## bare CoSi2(111) slab whose topmost trilayer is Si–Co–Si, surface Si atom (bonded to 3 Co, and to N of the adsorbate; level with the adsorbate-free surface's top heavy atom) beside intact adsorbed NMe3, coverage 0.91 per nm²
r2SCAN+rVV10 results
smallest bond length d(Si–Co): 2.29 angstrom
largest bond length d(Si–Co): 2.30 angstrom
length of the Si-N bond to the adsorbed species: 2.04 angstrom